Simulation summary

In3Al2GaN6 (P31m) by r²SCANh (remark: doubtful: it includes the strain energy of another functional's geometry) -> energy relative to the composition-weighted average of InAlN2 and InGaN2 in their P3m1 forms -1.892 meV atom⁻¹